Simulation summary

B2GP-PLYP-D3(BJ)//ωB97X-D3(BJ) gives gaseous SnH3(NEt2) (name: (diethylamido)trihydridotin) (remark: not checked against measurements; the ion is at best metastable) an EA_adiab of -0.25 eV and a first VDE of the corresponding monoanion of 1.19 eV.
ωB97M-V//ωB97X-D3(BJ) gives gaseous GeCl2(NCO) (name: dichloro(isocyanato)germanium) (remark: not checked against measurements) an EA_adiab of 3.92 eV.
B2GP-PLYP-D3(BJ)//ωB97X-D3(BJ) predicts that gaseous HfCl(NH2)3 (name: triamidochlorohafnium) (remark: not checked against measurements; the ion is at best metastable; a dipole-bound anion wouldn't show in this basis) has an EA_adiab of -0.36 eV.
PBE0-D3(BJ)//ωB97X-D3(BJ) gives gaseous Ni(CO)(CNMe) (name: carbonyl(methyl isocyanide)nickel) (remark: not checked against measurements) an EA_adiab of 0.47 eV and a first VDE of the corresponding monoanion of 1.05 eV.
ωB97M-V//ωB97X-D3(BJ) predicts that gaseous TiCl3Br (name: bromotrichlorotitanium) (remark: not checked against measurements; unsure, as CCSD(T) disagrees) has an EA_adiab of 3.16 eV and a first VDE of the corresponding monoanion of 3.58 eV.
B2GP-PLYP-D3(BJ)//ωB97X-D3(BJ) gives gaseous InMeF(dmp) (name: (3-dimethylaminopropyl)fluoro(methyl)indium) (remark: not checked against measurements; the ion is at best metastable; a dipole-bound anion wouldn't show in this basis) an adiabatic electron affinity including structural rearrangement of the anion of -0.22 eV.
CCSD(T)//ωB97X-D3(BJ) predicts that gaseous SOF2 (name: thionyl fluoride) has an EA_adiab of 1.05 eV.
ωB97M-V//ωB97X-D3(BJ) gives gaseous CH2FCHF2 (name: 1,1,2-trifluoroethane) (remark: not checked against measurements; the ion is at best metastable) an adiabatic EA (anion relaxes to weakly associated fragments) of -0.47 eV.
B2GP-PLYP-D3(BJ)//ωB97X-D3(BJ) gives gaseous SiHClBrI (name: bromochloroiodosilane) (remark: not checked against measurements) an EA_adiab of 1.05 eV and a first VDE of the corresponding monoanion of 2.60 eV.
ωB97M-V//ωB97X-D3(BJ) predicts that gaseous GeMe3(NCO) (name: (isocyanato)trimethylgermane) (remark: not checked against measurements; the ion is at best metastable; a dipole-bound anion wouldn't show in this basis) has an EA_adiab of -0.74 eV.
r²SCAN-D4//ωB97X-D3(BJ) gives gaseous MoO2Br (name: bromodioxomolybdenum) (remark: not checked against measurements; a ground state's spin is unsure) an EA_adiab of 2.40 eV and a first VDE of the corresponding monoanion of 2.69 eV.
CCSD(T)//ωB97X-D3(BJ) gives gaseous NiPr (name: isopropylnitrene) an EA_adiab of 0.32 eV.
CCSD(T)//ωB97X-D3(BJ) gives gaseous ZrH2Cl (name: chlorodihydridozirconium) (remark: not checked against measurements; a structure keeps a stray imaginary mode; a ground state's spin is unsure) an EA_adiab of 1.03 eV.
ωB97M-V//ωB97X-D3(BJ) gives gaseous TiF3(py) (name: trifluoro(pyridine)titanium) (remark: not checked against measurements; a ground state's spin is unsure) an EA_adiab of 1.01 eV.
ωB97M-V//ωB97X-D3(BJ) gives gaseous [LiCl]2 (name: lithium chloride dimer) (remark: not checked against measurements; the ion is at best metastable) an adiabatic electron affinity including structural rearrangement of the anion of -0.01 eV and a vertical detachment energy of the isomerized anion of 1.24 eV.
ωB97M-V//ωB97X-D3(BJ) predicts that gaseous Ga(SMe)2 (name: bis(methanethiolato)gallium) (remark: not checked against measurements) has an EA_adiab of 2.27 eV.
CCSD(T)//ωB97X-D3(BJ) gives gaseous BS (name: boron monosulfide) an EA_adiab of 2.32 eV.
ωB97M-V//ωB97X-D3(BJ) predicts that gaseous (CH3)2CSH (remark: not checked against measurements) has an EA_adiab of 0.57 eV.
B2GP-PLYP-D3(BJ)//ωB97X-D3(BJ) gives gaseous WSF (name: fluorosulfidotungsten) (remark: not checked against measurements; a ground state's spin is unsure) an EA_adiab of 2.01 eV and a first VDE of the corresponding monoanion of 2.12 eV.
PBE0-D3(BJ)//ωB97X-D3(BJ) gives gaseous SF5Cl (name: chloropentafluorosulfur) (remark: this method's mean absolute error is over its lab check's limit) an EA_adiab of 2.69 eV.
ωB97M-V//ωB97X-D3(BJ) predicts that gaseous SiMe2(nPr) (name: dimethyl(propyl)silicon) has an EA_adiab of 1.02 eV.
r²SCAN-D4//ωB97X-D3(BJ) gives gaseous BMe(NEt2) (name: (diethylamido)(methyl)boron) (remark: not checked against measurements; more diffuse functions might bind the anion more; the ion is at best metastable) an EA_adiab of -0.26 eV and a first VDE of the corresponding monoanion of -0.05 eV.
ωB97M-V//ωB97X-D3(BJ) gives gaseous ZnEt(tBu) (name: (tert-butyl)(ethyl)zinc) (remark: not checked against measurements; the ion is at best metastable) an EA_adiab of -0.35 eV and a first VDE of the corresponding monoanion of 0.29 eV.
r²SCAN-D4//ωB97X-D3(BJ) gives gaseous WBr2 (name: tungsten dibromide) (remark: not checked against measurements; a ground state's spin is unsure) an EA_adiab of 2.00 eV and a first VDE of the corresponding monoanion of 2.21 eV.
r²SCAN-D4//ωB97X-D3(BJ) predicts that gaseous NO3 (name: the neutral radical of the nitrato ligand) (remark: this method's mean absolute error is over its lab check's limit) has an EA_adiab of 3.56 eV.
PBE0-D3(BJ)//ωB97X-D3(BJ) gives gaseous AlH(NEtMe2) (name: (ethyldimethylamine)hydridoaluminium) (remark: not checked against measurements; more diffuse functions might bind the anion more; the ion is at best metastable; a dipole-bound anion wouldn't show in this basis) an adiabatic EA (anion relaxes to weakly associated fragments) of -0.23 eV.
CCSD(T)//ωB97X-D3(BJ) gives gaseous SiHFBrI (name: bromofluoroiodosilane) (remark: not checked against measurements) an EA_adiab of 0.89 eV and a first VDE of the corresponding monoanion of 2.53 eV.
B2GP-PLYP-D3(BJ)//ωB97X-D3(BJ) gives gaseous MoH(CO) (name: carbonylhydridomolybdenum) (remark: not checked against measurements; a ground state's spin is unsure; spin-contaminated) an EA_adiab of 0.89 eV and a first VDE of the corresponding monoanion of 1.21 eV.
B2GP-PLYP-D3(BJ)//ωB97X-D3(BJ) gives gaseous iPrCp (name: isopropylcyclopentadienyl radical) an EA_adiab of 1.76 eV.
PBE0-D3(BJ)//ωB97X-D3(BJ) predicts that gaseous TiCl(OH)2 (name: chlorodihydroxotitanium) (remark: not checked against measurements; a ground state's spin is unsure) has an EA_adiab of 0.66 eV and a first VDE of the corresponding monoanion of 1.25 eV.
CCSD(T)//ωB97X-D3(BJ) gives gaseous B(iPr)Cl2 (name: dichloro(isopropyl)borane) (remark: not checked against measurements) an EA_adiab of 0.16 eV and a first VDE of the corresponding monoanion of 1.20 eV.
B2GP-PLYP-D3(BJ)//ωB97X-D3(BJ) gives gaseous SiF2I2 (name: difluorodiiodosilane) (remark: not checked against measurements) an EA_adiab of 1.30 eV and a first VDE of the corresponding monoanion of 2.66 eV.